TiSnSe4 (space group Cmmm) | PBEsol | calculated bandgap energy: 0.00 eV
Ba$_{3}$Ti$_{4}$Cr$_{2}$O$_{15}$ (space group C2, #5) | PBE+U | mean atomic volume: 12.9 A^3/atom
Rb$_{2}$SnBrClI$_{4}$ (space group I4mm, #107) | r2SCAN | crystal density: 4.154 g cm⁻³ | mean NN distance: 2.996 Å | length of lattice vector a: 8.224 Å | unit-cell edge length c: 10.79 Å | mean bond length between the Rb site and its 12 nearest neighbours: 4.016 Å
Mg$_{2}$AsI (space group R3m, #160) | PBE | formation enthalpy: -0.66 eV atom⁻¹